We ran HISS on O vacancy near the amorphous Al2O3/amorphous SiO2 interface (2.6 Å into the amorphous Al2O3 from interface 1) (remark: one site in one model; a metastable level in HSE06; includes a wider rearrangement of the stack; a lower structure may be missing; the same calculation in HSE06 missed its lab check) and found that its transition level above valence band of amorphous Al2O3 (+2/+1) is 4.94 eV.